Computed values

Q: What does RPBE on rescaled r2SCAN geometries give for an isolated 3.02 nm thick (111) slab of W (Im-3m) (33 atomic layers)?
A: The N(EF) is 0.448 states/(eV atom).

Task: estimate the PBEsol on rescaled r2SCAN geometries result for an isolated 0.77 nm thick (100) slab of Ir (Fm-3m) (4 atomic layers, with 6.7 O atoms/nm² adsorbed in an ordered layer on the top face).
Answer: density of states at the Fermi energy per conductor atom 1.30 states/(eV atom)

Q: What does PBEsol + non-self-consistent spin-orbit coupling on rescaled r2SCAN geometries give for an isolated 1.32 nm thick (111) slab of Rh (Fm-3m) (6 atomic layers) (remark: functionals differ widely on its moments)?
A: The N(EF) is 1.49 states/(eV atom).

Task: estimate the PBEsol on rescaled r2SCAN geometries result for an isolated 0.83 nm thick (010) slab of NiSi (Pnma) (5 atomic layers).
Answer: N(EF) 0.341 states/(eV atom)